First-principles data

r2SCAN meta-GGA run on a-InGaZnO (In:Ga:Zn = 5:1:3), In atom (bonded to 5 O; 3.86 Å from the defect) at an O vacancy holding two H (charge +2; as one H on metal and a hydroxyl; the missing O was bonded to 3 In and 1 Zn; nearest metals In at 2.0 Å, In at 2.5 Å, In at 2.6 Å, Zn at 2.6 Å and In at 3.6 Å) (remark: not checked against measurements; a learned potential made the glass; without the cell's charged background, about 0.2 eV higher per unit of positive charge; with the core hole its sign may differ) finished: initial-state In 1s core-level binding energy shift relative to the In average in the defect-free film = 0.63 eV, In 1s binding energy shift in the initial-state approximation, relative to the same atom without the defect = 0.09 eV
r2SCAN meta-GGA run on amorphous indium zinc oxide with an atomic In:Zn ratio of 5:1, In atom (bonded to 5 O; 3.12 Å from the defect) at interstitial H (charge -1; as H on metal; nearest metals In at 2.0 Å, In at 2.0 Å, In at 2.7 Å, In at 3.1 Å and In at 3.2 Å) (remark: not checked against measurements; a learned potential made the glass; usually not the lowest form at this charge; includes a lasting rearrangement of the glass; without the cell's charged background, about 0.2 eV higher per unit of positive charge; with the core hole its sign may differ) finished: initial-state In 1s core-level binding energy shift relative to the In average in the defect-free film = 0.05 eV, In 1s binding energy shift in the initial-state approximation, relative to the same atom without the defect = 0.08 eV